{"formula": "Fe₂Sc₃B₃O₁₂", "sg": "#230", "xc": "r²SCAN+U", "bulk modulus B [GPa]": 230}
{"formula": "Ce₂CdN₂Se₂", "sg": "#137", "xc": "r²SCAN+rVV10", "bulk modulus B [GPa]": 79}